DFT results

| formula | symmetry | system | theory | result | measured |
|---|---|---|---|---|---|
| CaPd5C3 | P-3m1 | - | r2SCAN meta-GGA | density 7.47 g/cm³; energy above competing phases 233 meV/atom; cohesive energy 5.07 eV/atom; states at Fermi level 0.64 per eV per atom | - |
| Tc2O3 | R-3c | no spin | r2SCAN meta-GGA | density 7.93 g/cm³; cohesive energy 5.54 eV/atom; states at Fermi level 0.71 per eV per atom | - |
| AlRhZrO5 | Pbca | - | r2SCAN meta-GGA | density 6.10 g/cm³; energy above competing phases 67 meV/atom; cohesive energy 6.28 eV/atom | - |
| Au2Ga2SiO4 | P3 | - | r2SCAN meta-GGA | density 8.09 g/cm³; energy above competing phases 97 meV/atom; cohesive energy 4.89 eV/atom; states at Fermi level 0.09 per eV per atom | - |
| PbCuF4 | I4/mcm | - | r²SCAN+U | density 6.53 g/cm³; energy above competing phases 7 meV/atom | - |
| MnFeSc2O6 | P2_1/m | - | r²SCAN+U | density 4.44 g/cm³; energy above competing phases 15 meV/atom | - |
| Mo4C | P2_1/c | - | r2SCAN meta-GGA | density 9.56 g/cm³; energy above competing phases 47 meV/atom; cohesive energy 6.06 eV/atom; states at Fermi level 0.55 per eV per atom | - |
| Pb2Ni2O7 | Fd-3m | - | r2SCAN meta-GGA | density 8.87 g/cm³; energy above competing phases 69 meV/atom; cohesive energy 4.11 eV/atom; states at Fermi level 0.19 per eV per atom | - |
| Ag4WTe4 | P-1 | - | r²SCAN+rVV10 | density 8.40 g/cm³; energy above competing phases 44 meV/atom; cohesive energy 3.50 eV/atom; states at Fermi level 0.09 per eV per atom | - |
| HBO2 | P212121 | - | r²SCAN+rVV10 | density 2.64 g/cm³; energy above competing phases 20 meV/atom; cohesive energy 5.60 eV/atom | HBO2 (cubic, P-43n): density = 2.487 g/cm³ (single crystal) |
| InTi3N5 | P6_3/mmc | - | r2SCAN meta-GGA | density 4.49 g/cm³; energy above competing phases 393 meV/atom; cohesive energy 5.44 eV/atom; states at Fermi level 0.11 per eV per atom | - |
| Cr4Si3 | R-3 | ISPIN = 1 | r2SCAN meta-GGA | density 5.91 g/cm³; cohesive energy 3.94 eV/atom; states at Fermi level 0.581 per eV per atom | - |